DFT results

We ran r2SCAN meta-GGA on BeCoAlO4 (Pnma) and found that its formation enthalpy is -2.5 eV/atom.